the N_O defect in a-In-Ga-Zn-O with a cation ratio of In:Ga:Zn = 1:1:4 (at an O site originally bonded to Ga at 1.82 Å, Zn at 1.90 Å, Zn at 1.94 Å) was studied in HSE06 (relaxed in HSE06) (remark: a learned potential made the glass; not checked against measurements, and a related check on crystals missed; one site in one model), where its effective correlation energy U equals 0.35 eV.
SiFCH3 adsorbed on the Si-terminated (112) surface of tetragonal MoSi2 was studied in RPBE//rev-vdW-DF2 (remark: the same calculation in rev-vdW-DF2 missed its lab check), where its formation energy (against CH4(g), SiH4(g), HF(g) and H2(g)) equals -0.82 eV.